First-principles data

compound; system; functional; remark; (+3/+2) charge transition level above the VBM of 4H-SiC [eV]
V_O+H near the SiO2/4H-SiC polar-face interfaces; 3.1 Å into the amorphous SiO2 from interface 1, the Si face, (0001), of 4H-SiC against SiO2; HISS; "one site in one model; a metastable level in HSE06; the passivant doesn't stay bonded at the defect; the same calculation in HSE06 missed its lab check"; 0.94